Calculated properties

Crystal, Space group, Method, Density [g/cm³], Energy above competing phases [meV/atom], Cohesive energy [eV/atom]
TlAsTeO6, Imma, DFT (r2SCAN), 7.10, 23, 3.81